Simulation summary

La_C in diamond (C) (zero net charge, N↑ − N↓ = 1) was studied in DFT-PBEsol (remark: rough, as its electronic state depends on the k-points; the force constants are rough; sensitive to a small gap between the defect's levels), where its La–C stretching force constant for the nearest C atom equals 16.3 eV/Å² and its radial force constant k_r between La and each of the 2nd to 4th closest neighbouring C atoms equals 22.0 eV/Å².